We ran r²SCAN on ordered Mg$_{0.5}$Cd$_{0.25}$Zn$_{0.25}$Se$_{0.25}$S$_{0.75}$ (Cm) and found that its m$_e$* is 0.22 mₑ.
When ordered ScTa$_{0.5}$Nb$_{0.5}$O$_4$ (P2) is calculated with PBEsol, the m$_e$* is 2.00 mₑ.
When ordered CdS$_{0.2}$Se$_{0.8}$ (R3m) is calculated with PBEsol+D3(BJ), the m$_e$* is 0.06 mₑ.
When HfTi$_2$Pt$_4$P$_4$ (I-42m) is calculated with r²SCAN, the m$_e$* is 0.70 mₑ.